DFT results

Compound  Space group  System  Functional  Remark  Result
Pt7MgCa2P3  I-4m2, No. 119  neutral Pt-on-P antisite defect (4-fold site), 26-atom cell  DFT (r2SCAN)  -  mean outward shift of the defect site's first shell of neighbours 0.202 Å; largest shift of a host atom 0.214 Å
In6Ag3Sr2  P-62m, No. 189  (10-10)-oriented surface, 7.3 Å film  AM05  doubtful: it includes the strain energy of another functional's geometry  surface energy 0.78 J/m²
Ga5PAs2Sb2  I-4m2  -  LAK  -  calculated widest gap near the Fermi level 0.805 eV; calculated gap between filled and empty levels 0.805 eV
MnAt2  C2/m  neutral Cu interstitial, 36-atom cell, At-rich  r2SCAN+rVV10  doubtful  formation energy 2.55 eV